DFT results

crystal & symmetry & case & experiment & theory & calculated VBM–CBM gap [eV] \\
\hline
HfPt$_4$ & I4/m, no. 87 & constrained to the VPt$_4$ lattice & - & MS0 & 0.00 \\
ordered Ga$_{0.75}$In$_{0.25}$As$_{0.25}$Sb$_{0.5}$P$_{0.25}$ & Pm, no. 6 & - & - & hybrid DFT (HSE06) & 0.64 \\
K4Na2PSb & P-6m2 & - & - & hybrid DFT (HSE06) & 0.81 \\
PbO & I4/m & - & PbO (phase not stated): band gap 2.8 eV & optB86b-vdW & 1.30 \\
AuInSe$_2$ & R-3m, no. 166 & - & - & hybrid DFT (HSE06) & 0.79 \\
YAg2In & Fm-3m & - & - & TM & 0.00 \\
V$_2$WNb$_2$ & R-3m, no. 166 & - & - & DFT (LDA) & 0.00 \\
zinc-blende SiGe & F-43m & +2.4% biaxial strain in the (110) plane & Si0.5Ge0.5 (alloy, amorphous): optical gap 1.43 eV (film, hydrogenated a-Si,Ge:H, about 50 at.% Ge, magnetron sputtered, Tauc plot) & TPSSh & 0.89 \\
Ga$_3$P$_2$As & P-4m2, no. 115 & constrained to the In$_3$P$_2$As lattice & - & hybrid DFT (HSE06) & 0.33 \\
ordered TiPtGe$_{0.5}$Sn$_{0.5}$ & R3m, no. 160 & - & - & DFT-PBEsol & 0.80 \\
Ga2Se3 & Cm & - & Ga2Se3 (phase not stated): band gap 2.0 eV & r²SCAN+D4 & 1.22 \\
Ag$_2$CuPSe$_4$ & I-4, no. 82 & - & - & hybrid DFT (HSE06) & 1.44 \\
RbSnP & R3m, no. 160 & constrained to the KSnP lattice & - & DD-RSH-CAM & 1.38 \\
barium metatantalate & P-31m, no. 162 & ε$_{biax}$ = +1.6% in the (0001) plane, all other strains zero & unstrained BaTa2O6 (orthorhombic): band gap 4.1 eV & DD-r²SCANH & 6.76 \\
In$_6$NP$_2$As$_3$ & P3m1, no. 156 & -2% (0001) biaxial strain & - & LC-ωPBE & 3.75 \\
ordered LaP$_{0.5}$Sb$_{0.5}$ & P4/mmm, no. 123 & - & - & hybrid DFT (HSE06) & 0.00 \\
Ti3NbN4 & Pmm2 & - & - & GAM & 0.00 \\
cubic BaSnO3 & Pm-3m & - & band gap 3.1 eV (perovskite) & hybrid DFT (HSE06) & 2.51 \\
Hg$_2$PdCu$_3$ & P-3m1, no. 164 & - & - & mTASK & 0.00 \\
ordered Mg$_{0.75}$Zn$_{0.25}$Se$_{0.75}$Te$_{0.25}$ & Pm, no. 6 & - & - & DFT-PBEsol & 1.88 \\
Ba$_2$HfS$_2$Se$_2$ & I4/mmm, no. 139 & -1.2% (001) biaxial strain & - & GLLB-SC & 1.64 \\
MgBeSbH & P3m1, no. 156 & - & - & hybrid DFT (HSE06) & 0.00 \\
Sb$_4$Se$_3$ & R-3m, no. 166 & under 3 GPa pressure & - & r²SCAN+D3(BJ) & 0.00 \\
SrTaN2 & R-3m & on the lattice of CaTaN2 & - & DFT (LDA) & 0.00 \\